1. β-Si3N4 (P63/m), P on Si's site next to interstitial H, charge -2: r²SCAN (remark: such values missed their lab check) initial-state ΔBE(N 1s) vs. defect-free crystal (single atom at r = 1.6 Å from defect center) -1.32 eV, initial-state ΔBE(N 1s) vs. defect-free crystal (single atom at r = 1.7 Å from defect center) -0.98 eV, initial-state ΔBE(N 1s) vs. defect-free crystal (single atom at r = 2.0 Å from defect center) -3.07 eV, initial-state ΔBE(N 1s) vs. defect-free crystal (single atom at r = 2.1 Å from defect center) -1.39 eV, initial-state ΔEB(N 1s), defective minus perfect crystal, for a single atom 3.3 Å from the defect centre (lower signed value of 2 site types there) -1.19 eV, initial-state N 1s core-level binding energy shift relative to the pristine crystal for an atom 3.3 Å from the defect center (higher value of 2 inequivalent site types at that distance) -1.08 eV